Crystal & Symmetry & System & Method & Remark & Result \\
\hline
strontium manganese platinum silicide Sr$_2$MnPt$_3$Si$_4$ & No. 115 & - & HSE06 hybrid DFT & doubtful & enthalpy of formation -0.85 eV atom⁻¹ \\
TaPt9Ga2 & P4/mmm & Pb substituting for Ga, 1 in 8 & r2SCAN meta-GGA & - & cell parameter a 3.952 Å; c 11.83 Å; mean dopant-site bond length (CN = 12) 2.878 Å; per-atom volume change ΔV/V$_0$ 1.294 % \\
Se3 Te3 Ti1 Zr2 & No. 156 & P$_\text{Se}$ center (site 3 of 3), on 1 of 12 sublattice sites & r2SCAN meta-GGA & doubtful: the average over energy may be far from the value at the Fermi level itself, and can even change the other way & density of states N(E) averaged over approximately E$_F$ ± 0.4 eV 0.247 states/eV per atom \\
TaW$_6$ intermetallic & No. 148 & (10$\bar{1}$0)-oriented surface, slab thickness = 3.4 Å & r2SCAN meta-GGA & - & density of states N(E) averaged over approximately E$_F$ ± 0.2 eV 1.057 states/eV per atom \\
Mo3 Se3 Te5 W1 & No. 1 & Br$_\text{Te}$ center (site 2 of 5), on 1 of 10 sublattice sites & RS-DDH & - & computed largest gap near E$_F$ 0.432 eV; computed E$_{LUMO}$ − E$_{HOMO}$ 0.000 eV; total spin moment per cell 1 μ_B; largest local magnetic moment (spin contribution) 0.311 μ_B \\
Pd$_4$AuZn$_5$ intermetallic & No. 123 & (110)-oriented surface, slab thickness = 6.1 Å & r2SCAN meta-GGA & - & mean nearest-neighbour distance 2.620 Å; film thickness measured between the outermost atomic centers 4.287 Å; minimum interatomic distance 2.561 Å \\
MgAu$_2$Sn intermetallic & No. 123 & In$_\text{Au}$ center, on 1 of 16 sublattice sites & r2SCAN meta-GGA & - & density of states N(E) averaged over approximately E$_F$ ± 0.4 eV 0.306 states/eV per atom \\
rock-salt InAs & No. 225 & S$_\text{As}$ center, on 1 of 16 sublattice sites & r2SCAN meta-GGA & doubtful & density of states N(E) averaged over approximately E$_F$ ± 0.4 eV 0.482 states/eV per atom \\
(010) Ge3 Pt6 Si1 surface & No. 38 & slab thickness = 7.0 Å & HSE06 hybrid DFT & - & computed E$_{gap}$ 0.00 eV \\
MgYAl$_4$ intermetallic & - & thin film exposing the (100) face, t$_{film}$ ≈ 9 Å, surface ∥ parent {11-20}_hex, Zn replacing the outermost Mg & DFT (PBEsol) & - & mean nearest-neighbour distance 2.769 Å; thickness d from the bottommost to the topmost atom 6.811 Å; nearest-neighbour distance from a substitution site to the rest of the slab 2.878 Å \\
NbW3Se5Te3 & P3m1 & N substituting for Se (site 3 of 5), 1 in 15 & r2SCAN+rVV10 & - & density of states N(E) averaged over approximately E$_F$ ± 0.4 eV 0.319 states/eV per atom \\
Ba3CaTe4 & Cmmm & - & DFT (PBEsol) & - & enthalpy of formation -1.73 eV atom⁻¹ \\